Computed values

## the reaction CO* → C* + O* on Ru(10-15) precovered with 8.9 CO per nm², 1.35 nm² cell
rev-vdW-DF2 results
remark: this method missed its lab check on clean surfaces' barriers; the layer rearranges into a higher form than its reference, and a lower one may exist; the search may have missed a lower arrangement of the layer; any barrier to entering the layer is left out
transition-state energy referenced to the vapour-phase reactant: -0.63 eV

## reaction AlH3(N(CH3)3)* → AlH2(N(CH3)3)* + H* on Mo(110) precovered with 5.3 Br per nm², A = 1.12 nm²
rev-vdW-DF2 results
remark: this method missed its lab check on clean surfaces' barriers; the layer rearranges into a higher form than its reference, and a lower one may exist
transition-state energy referenced to the vapour-phase reactant: -2.67 eV
change in transition-state energy from the clean surface, with both energies relative to the gas: 0.79 eV

## decomposition of surface-bound Rh(CH2CHCH2)3 to surface-bound Rh(CH2CHCH2)2(CH2CHCH) and H on Rh(111) with 3.2 coadsorbed CH2CHCH2 per nm², A = 1.57 nm²
RPBE//rev-vdW-DF2 results
transition-state energy referenced to the vapour-phase reactant: 3.21 eV